Simulation summary

When selenium on the lead site (SePb) in pyrite-type PbO2 (1 out of 8) is calculated with SG4, the substitution energy E_sub is 1.23 eV.